Y2CrO6 (I-42m) by r²SCAN+U -> ε∞ 4.06, lowest Γ-point optical vibrational wavenumber 74 cm⁻¹, highest zone-centre vibrational frequency including the LO shift 1050 cm⁻¹, highest principal index of refraction 2.02, mean polar phonon frequency 137 cm⁻¹